{"formula": "Li3AgPu2Se6", "sg": "C2/m, #12", "xc": "r²SCAN", "mean energy of the filled selenium 4p states measured from the valence band edge [eV]": -2.17}